Computed values

According to DD-r2SCAN, an iridium interstitial (Irᵢ) in baddeleyite-type HfO₂ (μ_tot(q = +5) = 2 μB, μ_tot(q = +4) = 1 μB) (remark: an unsure charge correction) has a ΔQ in the one-dimensional configuration coordinate diagram (+5/+4) of 2.36 amu^½ Å and a ΔR_max between charge states +5 and +4 of 0.13 angstrom. At the DD-r2SCAN level, Cr on Si's site in 4H-SiC (P63mc) (on the quasi-cubic site of Si, net spin 3 μB at charge -1 and 4 μB at charge -2) shows a ΔQ in the one-dimensional configuration coordinate diagram (-1/-2) of 0.67 amu^½ Å and a ΔR_max between charge states -1 and -2 of 0.09 angstrom.